First-principles data

HSE06@PBE gives a slab cut parallel to the (110) plane of PbSe (roughly 13 Å in thickness, outermost Pb sites occupied by Ge) a valence band maximum below the vacuum level of 5.60 eV.

HSE06@PBE gives a (110)-oriented surface of chalcopyrite MgGeP2 (film 4.1 angstroms in thickness) a valence band maximum below the vacuum level of 6.08 eV.

MEAM (force field) gives a (110)-oriented surface of Mo (film 17.6 angstroms in thickness) a γ_surf of 2.84 J/m^2. Experimentally, Mo (bcc, Im-3m) has a mean surface energy of 2.2 J/m².

PBE+D3(BJ) gives a sheet of SnGeSe4 (C2/m) (2 layers) a cleavage energy of 0.38 J/m^2.

DFT-LDA predicts that a (010)-oriented surface of orthorhombic Mo3Al (Immm, orthorhombic) (film 8.8 angstroms in thickness) has a vacuum work function of 4.97 eV.

PET-OMat-S (machine-learned potential) gives PtAuGe8 (C222) an atomic volume of 19.1 Å^3/atom.

PBE+D3(BJ) gives the (110) surface of zinc-blende GaAs (F-43m) (16.0 Å film) (remark: doubtful: it includes the strain energy of another functional's geometry) a γ_surf of 0.82 J/m^2. Experiment gives it a surface energy of 0.86 J/m² (zinc-blende, (110) face).

GLLB-SC gives a (10-10)-oriented surface of trigonal GaAl5N6 (P31m, trigonal) (film 14.1 angstroms in thickness) a computed VBM–CBM gap of 5.39 eV.

r²SCAN predicts that a two-dimensional (2D) nanosheet of TaMoSe4 has a vacuum work function of 5.60 eV.

rev-vdW-DF2 predicts that FeB-type TiSi (Pnma, orthorhombic) has a mean density of states in a window of roughly ±0.2 eV centred on EF of 0.297 states/eV per atom.

HSE03 predicts that the (10-10) surface of CdMgO2 (R-3m) (3.6 Å film) has a computed VBM–CBM gap of 1.45 eV.

r²SCAN gives the (010) surface of VCoSi (Pnma) (3.6 Å film) a vacuum work function of 4.66 eV.